DFT results

crystal, case, method, remark, theoretical band gap of the slab (before the kick) [eV]
"initially bare α-Al2O3(0001), then modified (O replaced by 2 F: 5.1 per nm²)", "recoil ejection of AlF from the surface, kick along the outward normal to the group AlF as a whole with ligands that it shared with its neighbours, which has 2 Al-O, 2 Al-F and 1 F-Al bonds to the surface and whose Al lies 1.70 Å below the highest atom, 1.37 nm² cell at 0 K", r2SCAN, on a coarse k-mesh that may miss the band edges, 5.56